DFT results

| crystal | symmetry | case | theory | G0W0 quasiparticle weight at the Fermi level (r2SCAN starting point) | G0W0 band narrowing at the Fermi level (r2SCAN starting point) [%] | G0W0 occupied bandwidth (r2SCAN starting point) [eV] |
|---|---|---|---|---|---|---|
| ikunolite (Bi4S3) | #166 | start: r²SCAN | G0W0@r²SCAN | 0.72 | -6 | 6.49 |